Calculated properties

At the r2SCAN level, monoclinic SnCdCu2SeS3 (space group Cm) shows a mean distance from Se to its 4 nearest neighbours of 2.525 Å and a mean distance from S to its 4 nearest neighbours of 2.402 Å. At the PET-MAD-S 1.6+D3(BJ) (machine-learned potential) level, hexagonal CuBa2LiSb2 (space group P-6m2) (remark: without LO-TO splitting) shows a highest zone-center phonon frequency of 375 cm⁻¹. According to PET-MAD-S 1.6 (machine-learned potential), rhombohedral Ga3InSb2As2 (space group R3m) has a formation energy of -0.3 eV per atom. According to rev-vdW-DF2, trigonal V2Ta4C3 (space group P3m1) (cell parameters taken from Ta4Nb2C3) has a density of states within about 0.2 eV of the Fermi level of 0.372 states/eV per atom. According to LDA, monoclinic AlIn3P2As2 (space group C2) has a formation energy of -0.3 eV per atom. At the HSE06 level, Ca8N2P2TeSe (space group Amm2) shows a lowest optical phonon at the zone centre (negative if imaginary) of -26.02 cm⁻¹. At the PBEsol level, MnCo4Al2In (space group Pmmm) shows a net magnetic moment of 0.6 μB per atom. According to SevenNet-0 (machine-learned potential), monoclinic LaRb3I6 (space group C2/m) has a volume of 55 Å³ per atom. According to r2SCAN, tetragonal ZnCuSr2O4 (space group P4/mmm) has a formation energy of -2.0 eV per atom. According to r2SCAN, rhombohedral Sc3RhS6 (space group R-3) (remark: doubtful) has a static dielectric constant of 20. At the HSE06 level, Sc4AuIn3 (space group P4/mmm) shows a formation energy of -0.6 eV per atom. At the PBEsol level, tetragonal V2ZrN3 (space group P4/nmm) shows a density of states within about 0.4 eV of the Fermi level of 0.709 states/eV per atom.